Computed values

Q: What does r2SCAN with half a core hole give for an O atom (neighbours Ga at 1.85 Å (which has 4 O), Zn at 2.11 Å (4 O), Zn at 2.14 Å (4 O), In at 2.17 Å (6 O)) in amorphous InGaZnO4 (defect-free, quenched sample 2, 1 eV broadening, energy scale calibrated to ZnO's measured peak) (remark: not checked against measurements; a learned potential made the glass)?
A: The O K-edge XAS peak cross-section (1st of 3 peaks) is 1.19 Mb, the O K-edge XANES peak height (absolute cross section, 2nd of 3 peaks) is 1.18 Mb and the absolute height of the 3rd of 3 oxygen K-edge absorption peaks is 1.10 Mb.